Computed values

fluorite-type PbO2 by MS1 -> energy of formation -0.70 eV per atom [observed: PbO2 (β, P42/mnm): formation enthalpy -66.12 kcal/mol, or -0.9557 eV/atom (298 K)]
MoGaO4 [Cmmm, #65] by LDA -> energy of formation -2.28 eV per atom
NaTlS2 [R-3m, #166] by revTPSS (remark: doubtful: it includes the strain energy of another functional's geometry) -> energy of formation -0.57 eV per atom
Cr3S2 [I4/mmm, #139] by BEEF-vdW -> energy of formation -0.21 eV per atom